DFT results

FeCoSe3 [Cmc21, #36] | PBEsol+DMFT | largest lasting moment of a d shell in the paramagnet: 0.312 μB | largest instantaneous moment of a d shell: 1.592 μB | mass enhancement of the quasiparticles: 1.522
MnNi5Ga6 [Immm, #71], (001) in-plane biaxial strain of +2% | DFT (PBEsol) (remark: not the ground state) | lattice constant a: 4.080 Å | lattice constant b: 6.053 Å | lattice constant c: 11.88 Å | density: 8.682 g/cm³ | mean distance to the nearest neighbour: 2.468 Å | shortest distance from Ga to its first shell of neighbours: 2.444 Å
Co2Fe2Ni3 [Cm, #8] | DFT (PBEsol) | energy of formation: -0.01 eV/atom
Ba2SrCaS4 [Imma, #74] | DFT (PBEsol) | energy of formation: -2.14 eV/atom
SrOsF6 [R-3], on the lattice of BaOsF6 | DFT (r2SCAN) | theoretical band gap: 0.60 eV
Hf4MoN4 [I4/m] | PET-MAD-S 1.6 (machine-learned potential) (remark: without LO-TO splitting) | top optical phonon: 559 cm-1
In3GaAs4 [I4/mmm, #139], (001) in-plane biaxial strain of +1.6% | PET-OMat-S (machine-learned potential) | volume: 23.5 Å³/atom
Be2Zn3Se3Te2 [R3m, #160] | hybrid DFT (HSE06) | theoretical band gap: 1.90 eV